Co2PtNi2Al5 (space group P4/mmm, no. 123) by GGA-PBEsol → formation energy from the elements -0.69 eV per atom
Nb3W4Mo4 (space group C2/m, no. 12) by PET-OMat-S (machine-learned potential) → formation energy from the elements -0.06 eV per atom
Cd2SnGeAs4 (space group I-42m, no. 121) by GAM (remark: doubtful: it includes the strain energy of another functional's geometry) → formation energy from the elements 0.02 eV per atom
HBiSe2O6 (space group Cmc21, no. 36) by rVV10 → formation energy from the elements -1.00 eV per atom
NbSi2C3 (space group Imm2, no. 44) by r²SCAN+SOC → formation energy from the elements 0.00 eV per atom
Mn5Cr3Co4Ge4 (space group P-43m, no. 215) by MACE-MPA-0 (machine-learned potential) → formation energy from the elements -0.16 eV per atom
MgAg2SiTe2S2 (space group C2, no. 5) by r2SCAN meta-GGA → formation energy from the elements -0.53 eV per atom
Cr2Rh3 (space group I4/mmm) by HSE06 hybrid DFT (remark: doubtful: it includes the strain energy of another functional's geometry) → formation energy from the elements 0.38 eV per atom
Ba3Lu4O9 (space group R32, no. 155) by r2SCAN meta-GGA → formation energy from the elements -3.52 eV per atom
CsRbH2Br3Cl (space group C2, no. 5) by HSE06 hybrid DFT → formation energy from the elements -1.21 eV per atom
CoNi5Cu10 (space group Cmmm, no. 65) by GGA-PBEsol → formation energy from the elements 0.06 eV per atom
Ti2GeO6 (space group C222, no. 21) by GGA-PBEsol → formation energy from the elements -2.59 eV per atom